compound & system & theory & remark & adlayer energy of formation normalized per adsorbate, 10.0 adsorbates per nm², reference gases H$_2$O, CH$_4$ and H$_2$ [eV] \\
\hline
HCOO* on Mo(111) & 1.2 nm² cell & rev-vdW-DF2 & lies above a mixture of thinner and denser layers in rev-vdW-DF2 & 0.74 \\